{"formula": "hydrogen abstraction from H2O* by acac*, yielding OH* and Hacac*, on Ir(100)", "case": "Hacac: acetylacetone (enol), acac: acetylacetonate", "xc": "harmonic transition-state theory on r2SCAN+rVV10//rev-vdW-DF2", "remark": "the same calculation in rev-vdW-DF2 missed its lab check on barriers", "log10 of the forward rate constant in s⁻¹ (200 °C, per site at unit coverages)": 5.4, "log10 of the forward rate constant in s⁻¹ (300 °C, per site at unit coverages)": 6.3, "log10 of the forward rate constant in s⁻¹ (400 °C, per site at unit coverages)": 7.0, "log10 of the backward rate constant in s⁻¹ (300 °C, per site at unit coverages)": 5.1}
{"formula": "acid dissociation equilibrium [Fe(C3H4N2)2(H2O)4]³⁺ ⇌ [Fe(C3H4N2)2(OH)(H2O)3]²⁺ + H⁺ in water", "case": "ligand, in any protonation state: imidazole", "xc": "ωB97M-V/SMD//B3LYP-D4 with 12 explicit outer waters", "remark": "this method missed its lab check; the method's mean absolute error on like measurements is 1.6 log units", "pKa at 25 °C": 3.3, "standard Gibbs energy of reaction at 25 °C [kJ/mol]": 19.1}
{"formula": "β-Si3N4(0001) with 6.0 NH2/nm² and 6.0 NH/nm²", "case": "band of the twist of NH2 bonded to Hf and Si (mixed with the wag of NH2 bonded to Hf and Si; 2 modes per cell) at the reacting site before the step N-HfCl3* + N2H4 → N-HfCl2(NHNH2)* + HCl (earlier: HfCl4 binds at N-H and loses Cl as HCl), cell covering 1.5 square nanometres", "xc": "r2SCAN+rVV10", "remark": "such values missed their lab check in r2SCAN+rVV10", "harmonic wavenumber of the band's lowest mode [cm-1]": 964, "harmonic wavenumber of the band's highest mode [cm-1]": 978}
{"formula": "reactant complex of the gas-phase abstraction Cu(Me-amd) + Cl → Cu(CH3NC(CH2)NCH3) + HCl", "case": "doublet; Me-amd: N,N'-dimethylacetamidinate", "xc": "PW6B95-D3(BJ)//ωB97X-D3(BJ)", "remark": "not checked against measurements", "enthalpy at 298 K relative to the separated reactants [kJ/mol]": -329.1}
{"formula": "F-43m GaSb containing 5.5×10²⁰ cm⁻³ of Sn_Sb defects (3.12% of Sb sites)", "case": "periodically repeated neutral impurity, at the pure host's r2SCAN+rVV10 lattice constants, SOC not included", "xc": "DFT-r2SCAN", "remark": "not checked against measurements", "calculated band gap of the undoped host [eV]": 0.506}
{"formula": "amorphous Ga-Zn oxide (Ga:Zn = 1:2)", "case": "O atom (neighbours Zn at 1.85 Å (which has 3 O), Ga at 1.87 Å (4 O), Ga at 1.91 Å (4 O); 1.99 Å from the defect) at an O vacancy (charge +2; the missing O was bonded to 1 Ga and 2 Zn; nearest metals Zn at 1.8 Å, Ga at 1.9 Å, Zn at 2.2 Å, Ga at 3.1 Å and Zn at 3.4 Å)", "xc": "r2SCAN ΔSCF", "remark": "not checked against measurements; a learned potential made the glass; includes a lasting rearrangement of the glass; without the cell's charged background, about 0.2 eV higher per unit of positive charge", "core-level O 1s binding-energy shift (relative to its element's mean in the defect-free film) [eV]": 0.60}
{"formula": "dissociation of adsorbed AlFI into AlI* and F* on Al-terminated Ni2Al3(10-11)", "xc": "rev-vdW-DF2", "remark": "this method missed its lab check", "activation barrier from the adsorbed reactant [eV]": 0.37}
{"formula": "adsorbate-free NiAl(110)", "case": "ordered monolayer of the carboxylic acid C13H23F3O2 (R-COOH → RCOO* + ½ H2, R = 12,12,12-trifluorododecyl), 2.89 molecules/nm², 1 per cell", "xc": "rev-vdW-DF2", "remark": "not checked against measurements", "reaction energy per molecule (from the uncoated surface and the gas, negative if favourable) [eV]": -2.46, "reaction energy per area (from the uncoated surface and the gas, negative if favourable) [eV/nm²]": -7.1, "work function of the uncoated surface [eV]": 4.92}